Simulation summary

Crystal  Space group  System  Theory  Remark  Result
Na  #229  substitutional cadmium dopant, substituted fraction x = 1/32  GGA-PBEsol  -  ΔE_sub 0.1 eV
Pt3 S4 Se4 V1  #6  two-dimensional crystal, 1 monolayer  rVV10  doubtful: the gap is so narrow that the bands may be crossed or inverted  theoretical bandgap energy 0.1 eV
ordered Mg₀.₂Cd₀.₈O (100)  #82  3.9-Å-thick slab  mTASK  -  electron affinity (EA) 3.5 eV
Al2 Ni2 Si2 Ta1 Ti1  #25  -  r²SCAN  doubtful: the cell and its end members may not have kept one structure  ΔE_mix vs. Pmm2 TiTaNi₂Al₄ and Pmm2 TiTaNi₂Si₄ 29.06 meV per atom
C2 In1 P1 Ti4  #187  -  HSE  -  density of states within about 0.2 eV of the Fermi energy 0.383 states/eV per atom
Ba1 Co1 Gd2 O5  #71  nickel incorporated on the cobalt sublattice, substituted fraction x = 1/4  GGA-PBEsol  -  a 3.700 Å; cell length b 5.771 Å; c-axis length 11.44 Å; average bond length at the dopant site (2 nearest neighbors) 1.873 Å; relative change in mean atomic volume -0.134 %
TiNbAl2  P4/mmm  neutral Ti-on-Al antisite, 32-atom cell  PBEsol+DMFT  -  largest long-lived d-shell local moment in the paramagnetic state 0.207 Bohr magnetons; maximum equal-time d-shell moment 1.728 Bohr magnetons
Fr2 Ge1 P2  #72  neutral phosphorus-site vacancy, cell size N_atoms = 30  HSE  -  theoretical maximum bandgap in the neighbourhood of the Fermi energy 0.857 eV; theoretical energy separation between the highest filled and lowest empty states 0.857 eV; total spin magnetic moment of the cell 1 Bohr magnetons; maximum spin magnetic moment on a single atom 0.170 Bohr magnetons
Al1 In2 La6  #157  neutral indium-site vacancy, 27-atom supercell, referenced to the pure elements  SOGGA  -  defect formation enthalpy ΔH_f 1.7 eV
Ir5 Ru1 (100)  #65  7.6-Å-thick slab  HSE  -  theoretical bandgap energy 0.0 eV
ordered Hf₀.₈₇₅Ti₀.₁₂₅C  #123  neutral carbon-site vacancy (site 2 of 4), cell size N_atoms = 32  HSE  -  density of states within about 0.4 eV of the Fermi energy 0.139 states/eV per atom
MgAl2O4 spinel  Fd-3m  Y substituting for Mg, 1 in 8  PET-OMat-S (machine-learned potential)  -  ΔE_sub 0.2 eV
Al6 Cu3 Ni2 Pt1  #42  lead incorporated on the aluminum sublattice (next to 6 Al, 2 Cu, 4 Ni and 2 Pt), substituted fraction x = 1/12  r²SCAN  -  a 5.989 Å; cell length b 6.014 Å; c-axis length 17.74 Å; average bond length at the dopant site (14 nearest neighbors) 2.862 Å; relative change in mean atomic volume 4.194 %
Cu1 O3 Si1  #51  palladium incorporated on the copper sublattice, substituted fraction x = 1/6  AK13  not the ground state  total spin magnetic moment of the cell 5 Bohr magnetons; maximum spin magnetic moment on a single atom 0.693 Bohr magnetons
Mg2La  P63/mmc  Al substituting for Mg (site 1 of 2), 1 in 24  GGA-PBEsol  -  density of states within about 0.4 eV of the Fermi energy 1.068 states/eV per atom
La2PtSe  P63/mmc  (11-20) surface, 10.3 Å film  rev-vdW-DF2  -  work function Φ 3.1 eV